Simulation summary

LaIrAl, (010)-oriented film, about 8 Å thick (on the ordered crystal's own axes), with In for the outermost Al
functional: r²SCAN
WF: 3.45 eV

WSnS₂Se₂, tellurium at the selenium position (Te_Se) (2-fold site) in a sheet, 25% Te
functional: rev-vdW-DF2
remark: doubtful
WF: 5.79 eV

hexagonal Ni₃C (P6₃22), (112̄0) facet, 11.3 Å film
functional: r²SCAN
WF: 4.56 eV

tetragonal Ni₄AgAl₅ (P4/mmm), (110) facet, 8.1 Å film
functional: PBEsol
WF: 4.72 eV